{"formula": "molybdenum", "case": "(110)-oriented film, film thickness ~9 Å", "xc": "revPBE", "DOS within ~0.2 eV of E_F [states/eV per atom]": 0.969}